Simulation summary

When F substituting for O (next to 1 Ge and 1 Si) in GeSiN2O (space group Pc) (1 in 8) is calculated with DFT-HSE06, the substitution energy is 1.4 eV.

We ran DFT-HSE06 on Sn5Se7 (space group C2/m) and found that its energy of formation is -0.4 eV/atom.

We ran DFT-HSE06 on the (110) surface of Ta5Ru3 (space group P4/mmm) (11.2 Å film) and found that its work function is 4.6 eV.

We ran vdW-DF2 on the Pb_Tl defect in rhombohedral CoTlF6 (space group R-3, rhombohedral) (1 out of 4) (remark: doubtful: the run may have ended in a false, metastable or unconverged electronic or spin state) and found that its density of states within about 0.4 eV of the Fermi level is 0.499 states/eV per atom, its spin polarisation near the Fermi level is -50.72 %, its net spin moment of the cell is 13.15 μB and its largest spin moment on one atom is 2.926 μB.